| Formula | Space group | System | Theory | Result | measured |
|---|---|---|---|---|---|
| Li8PtO6 | R-3, no. 148 | at a pressure of 2.5 GPa | GGA-PBEsol | lattice constant a 5.368 Å; lattice constant c 14.80 Å; density 4.675 g/cm³; mean distance to the nearest neighbour 1.898 Å; shortest distance from O to its first shell of neighbours 1.853 Å; longest distance from O to its first shell of neighbours 2.308 Å | Li8PtO6 (Li8SnO6 type, R-3) at ambient pressure: a = 5.415, c = 15.014 Å |
| LaAgPb5 | P4/mmm, no. 123 | -0.75% (001) biaxial strain | GGA-PBEsol | volume 28.5 Å³/atom | - |